Simulation summary

formula	space group	functional	K_0 [GPa]
ReAl2 intermetallic	I4/mmm	r²SCAN	187
KSbTe2Y2	P-3m1	r2SCAN+rVV10	40
BCN	Cc	r²SCAN	134
Bi11GdGe12Te36	C2	r2SCAN+rVV10	23
ilmenite-type CaO3Pb	-	r²SCAN	117
AsCs2InTe	Pmna	r2SCAN+rVV10	15
Al2GeSiTe2	P-3m1	r2SCAN+D4	30
rubidium scandium indium oxide Rb12Sc3In11O26	R3	r²SCAN	92
aluminum vanadium oxide Al3VO6	C2	r2SCAN+U	196
B13C3N12	P-3m1	r²SCAN	128
CsTh6Al7Si11	P-6m2	r²SCAN	81
KBiTeO6	P312	r²SCAN	50
MoAs2Te2	P3m1	r2SCAN+rVV10	33
lithium holmium nickel germanide Li4Ho5Ni4Ge6	P4/mbm	r²SCAN	87
indium tungsten oxide In2W2O7	P2_1/c	r2SCAN+U+rVV10	56
copper indium niobium oxide CuIn4Nb5O20	P-1	r²SCAN	180
magnesium aluminum telluride Mg3AlTe4	P2/m	r²SCAN	27
Ca7InKO42Sn6Te7	P3	r2SCAN+rVV10	106
CaW4Ru45Os6 intermetallic	P-6m2	r²SCAN	326
Sc4TiTaC5	C2	r²SCAN	157
GeS4Sb2	R-3m	r2SCAN+rVV10	41
BaCs2O8Rb2SrTh2	P2	r²SCAN	64
As4Ba11Se5	C2	r²SCAN	32
ordered WTe0.5Se1.5	P-6m2	r2SCAN+rVV10	48